Formula & Space group & Functional & Calculated band gap with SOC [eV] \\
\hline
LaRh$_5$SnP$_2$ & No. 123 & HSE & 0.00 \\
Sc4MgIr2Cu & R-3m & r²SCAN & 0.00 \\
Sc3TiTa3N8 & R-3m & HSE & 0.00 \\
Sc6SiTe3S2 & C2/m & HSE & 0.00 \\
RhPd14Sb & Amm2 & r²SCAN & 0.00 \\
HfZrInC & No. 160 & r²SCAN & 0.00 \\
Ba$_4$MgTa$_{10}$O$_{30}$ & No. 44 & HSE & 4.06 \\
MgAl$_6$O$_{10}$ & No. 8 & HSE & 4.70 \\
PaNi$_2$H$_6$ & No. 191 & r²SCAN & 0.00 \\
K$_2$MnU$_2$Te$_6$ & No. 12 & r²SCAN+rVV10 & 0.00 \\
PdPt2Te6 & P-31m & HSE & 0.00 \\
RhPt$_2$Zn$_6$ & No. 12 & r²SCAN & 0.00 \\
Sr$_2$CuZn$_2$Sb$_3$ & No. 194 & r²SCAN+rVV10 & 0.00 \\
ThPa$_2$O$_6$ & No. 164 & r²SCAN & 0.00 \\
HfTi$_2$Te$_6$ & No. 162 & HSE & 0.00 \\
TaPd$_5$ & No. 12 & r²SCAN & 0.00 \\